[r²SCAN+rVV10] bare α-Al2O3(0001), top Al atom (originally bonded to 3 O) carrying 2 HCOO (the surface has 2 H on its O atoms), 1.37 nm² cell: net Bader charge on the Al atom = 2.61 e, total ligand charge from Bader analysis = -1.79 e, displacement of the Al atom toward the vacuum = 1.08 angstrom, shortest Al–surface bond length = 1.81 angstrom, residual coordination number of the Al atom to the surface = 4
[r²SCAN+rVV10] α-AlF3(01-12) with one added AlF3 unit, added Al atom (originally bonded to 5 F) carrying 1 I (the surface has 1 F fewer), 1.92 nm² cell: net Bader charge on the Al atom = 2.55 e, displacement of the Al atom toward the vacuum = 0.05 angstrom, shortest Al–surface bond length = 1.84 angstrom, residual coordination number of the Al atom to the surface = 4